First-principles data

Within HISS, the scheelite SrWO4(101) surface (space group I41/a) (d_slab = 14.8 Å) is found to have an IP of 7.63 eV.
A selenium-on-chlorine substitution (site 1 of 6) in KTcCl3 (space group Cc) (1 out of 24) was studied in HSE06, where its calculated E_LUMO − E_HOMO equals 1.641 eV, its total magnetization of the cell equals 1 μ_B and its maximum site-projected spin moment equals 0.463 μ_B.
Sr2Ni3 (space group Cmce) was studied in SevenNet-l3i5 (machine-learned potential), where its K0 equals 47 GPa.
PtSSe (space group P3m1) was studied in r2SCAN, where its mean density of states in a window of roughly ±0.4 eV centred on EF equals 0.077 states/eV per atom.
Within SevenNet-0 (machine-learned potential), Ba6Sc3AlO12 (space group Amm2) is found to have an atomic volume of 16.7 Å³/atom.
Neutral niobium on the chromium site in a sheet of NbCr2Se6 (27 atoms per supercell) was studied in HSE06 (remark: doubtful), where its total magnetization of the cell equals 13.56 μ_B.
the Ag2InGaTe4(100) surface (space group I-42m) (d_slab = 15.7 Å) was studied in r2SCAN, where its conduction band minimum below the vacuum level equals 4.09 eV.
Within PBEsol, CoNi3 (space group Imm2) (remark: without LO-TO splitting) is found to have a highest optical phonon frequency at Γ of 309 1/cm.
When undoped As2Se3 (monoclinic, P21/c) is measured, the optical gap is 2.0 eV (single crystal, 10 K, direct-transition fit to absorption edge). A sulfur-on-selenium substitution (site 1 of 3) in α-As2Se3 (1 out of 24) was studied in DD-r²SCANH, where its calculated maximum gap around the Fermi energy equals 2.107 eV and its calculated E_LUMO − E_HOMO equals 2.107 eV.
A gallium-on-tin substitution in CaBi2SnO6 (space group R3) (1 out of 4) was studied in r2SCAN, where its calculated maximum gap around the Fermi energy equals 3.345 eV and its calculated E_LUMO − E_HOMO equals 0.000 eV.
Within PET-MAD-S 1.6 (machine-learned potential), neutral silver on the tin site in Ag4Sn3Se8 (space group R-3m) (supercell size: 30 atoms, reference: pure elements) is found to have an E_form of 0.98 eV.
The (110) surface of TaPd (space group P4/nmm) (9.3 Å film) was studied in HSE06 (remark: doubtful: it includes the strain energy of another functional's geometry), where its surface energy per unit area equals 2.36 J m-2.